{"compound": "amorphous Al3V", "system": "melt-quenched, begun with parallel moments", "method": "DFT-PBEsol", "remark": "a learned potential made the glass", "typical nearest-neighbor distance rNN among V atoms [angstrom]": 2.52, "typical nearest-neighbour distance from V to Al [angstrom]": 2.55, "typical nearest-neighbor distance rNN among Al atoms [angstrom]": 2.62}